DFT results

crystal & space group & theory & result \\
\hline
CuSbO3F & P-1 & r²SCAN+U & average net Bader charge per Cu atom 1.30 e; average net Bader charge per Sb atom 3.09 e; average net Bader charge per O atom -1.21 e; average net Bader charge per F atom -0.75 e \\
Ca3MgU2N6 & C2/m & DFT-r2SCAN & average net Bader charge per Ca atom 1.46 e; average net Bader charge per Mg atom 1.71 e; average net Bader charge per U atom 2.32 e; average net Bader charge per N atom -1.79 e \\
Sc$_2$CrFe$_5$B$_2$ & P42$_1$2 & DFT-r2SCAN & average net Bader charge per Sc atom 1.49 e; average net Bader charge per Cr atom 0.23 e; average net Bader charge per Fe atom -0.25 e; average net Bader charge per B atom -0.97 e \\
AgCrHfS$_4$ & Imma & DFT-r2SCAN & average net Bader charge per Ag atom 0.48 e; average net Bader charge per Cr atom 1.42 e; average net Bader charge per Hf atom 2.27 e; average net Bader charge per S atom -1.04 e \\
SnF$_3$ & P-1 & r²SCAN+rVV10 & average net Bader charge per Sn atom 2.26 e; average net Bader charge per F atom -0.75 e \\
Sc$_4$CuAl & Cm & DFT-r2SCAN & average net Bader charge per Sc atom 0.97 e; average net Bader charge per Cu atom -2.25 e; average net Bader charge per Al atom -1.65 e \\
Li3Nb2VO6 & C2/m & r²SCAN+U & average net Bader charge per Li atom 0.91 e; average net Bader charge per Nb atom 1.85 e; average net Bader charge per V atom 1.87 e; average net Bader charge per O atom -1.38 e \\
Ta2NbAu & P4/mmm & DFT-r2SCAN & average net Bader charge per Ta atom 0.60 e; average net Bader charge per Nb atom 0.20 e; average net Bader charge per Au atom -1.41 e \\